Calculated properties

Re (P63/mmc), dissolved Al by PBEsol on r2SCAN geometries (remark: the same calculation in r2SCAN missed its lab check on differences between solutes) → equilibrium activation enthalpy of vacancy-assisted diffusion, with its most stable site as the zero of energy 5.05 eV
W (tungsten) (No. 223), copper impurity atoms dissolved by optB86b-vdW on r2SCAN geometries (remark: the same calculation in r2SCAN missed its lab check on differences between solutes) → equilibrium activation enthalpy of vacancy-assisted diffusion, with its most stable site as the zero of energy 6.32 eV
Ir (iridium) (No. 225), sodium impurity atoms dissolved by RPBE on r2SCAN geometries (remark: the same calculation in r2SCAN missed its lab check on differences between solutes) → equilibrium activation enthalpy of vacancy-assisted diffusion, with its most stable site as the zero of energy 3.72 eV
Rh (Fm-3m), dissolved Li by optB86b-vdW on r2SCAN geometries (remark: the same calculation in r2SCAN missed its lab check on differences between solutes) → equilibrium activation enthalpy of vacancy-assisted diffusion, with its most stable site as the zero of energy 3.65 eV
Cu (Fm-3m), dissolved Li by optB86b-vdW on r2SCAN geometries (remark: the same calculation in r2SCAN missed its lab check on differences between solutes) → equilibrium activation enthalpy of vacancy-assisted diffusion, with its most stable site as the zero of energy 1.81 eV
Os (P63/mmc), dissolved W by RPBE on r2SCAN geometries (remark: the same calculation in r2SCAN missed its lab check on differences between solutes) → equilibrium activation enthalpy of vacancy-assisted diffusion, with its most stable site as the zero of energy 6.07 eV
Mo (molybdenum) (No. 229), silicon impurity atoms dissolved by PBEsol on r2SCAN geometries (remark: the same calculation in r2SCAN missed its lab check on differences between solutes) → equilibrium activation enthalpy of vacancy-assisted diffusion, with its most stable site as the zero of energy 4.14 eV